r2SCAN run on monoclinic Sr2ZnAl3 [Cm] finished: states at the Fermi level = 0.37 per eV per atom